With MACE-MPA-0+D3(BJ) (machine-learned potential), we obtain for the (100) surface of HfO2 (P42/nmc) (5.4 Å film) a surface energy per unit area of 1.97 J/m2.
With MACE-MPA-0 (machine-learned potential), we obtain for Zr2OsCu (P4/mmm) a lowest zone-center optical phonon frequency (negative if imaginary) of 91.96 1/cm.